Calculated properties

TaCr2S6 (P-31m) by vdW-DF-cx (remark: doubtful: it includes the strain energy of another functional's geometry) → energy of mixing from TaS2 and CrS2 in the P-3m1 structure -42.60 meV/atom